Compound & Symmetry & Functional & Volume [Å³/atom] \\
\hline
Ga3AlP2NAs & Pm & rMS-RPBEl & 18.8 \\
Y$_3$CuZn$_2$ & P4/mmm & r2SCAN+D3(BJ) & 21.6 \\
Sc$_4$HfTi$_3$Ir$_6$ & Cm & PET-MAD-S 1.6 (machine-learned potential) & 17.9 \\
MoTlO$_4$ & Cmmm & PBEsol & 12.9 \\
WMo$_2$S$_6$ & Cm & r2SCAN+D3(BJ) & 17.9 \\
Pb$_2$Sn$_2$SeTe$_3$ & Cmmm & PBEsol & 31.1 \\
Rb4Cd2PbSn & Amm2 & r2SCAN & 42.2 \\
TaW$_7$As$_8$ & Cm & SevenNet-l3i5 (machine-learned potential) & 16.7 \\
Ba$_2$Au$_6$AgZn & C2/m & LDA & 23.9 \\
TiCu4 & I4/m & PET-OMat-S (machine-learned potential) & 12.7 \\
Sc$_3$Mo$_4$ & I4/mmm & MACE-MPA-0 (machine-learned potential) & 18.5 \\
Ti$_9$Zn$_3$C$_2$N & P$\bar{3}$m1 & r2SCAN & 14.1 \\
LaRuNiGa$_2$ & P4/nmm & PBEsol & 17.7 \\
Sr$_2$LuBiO$_6$ & P2$_1$/c & HSE06 & 14.5 \\
SrAg$_5$Se$_4$ & Immm & r2SCAN & 24.2 \\
Zn$_5$STe$_4$ & Imm2 & HSE06 & 27.0 \\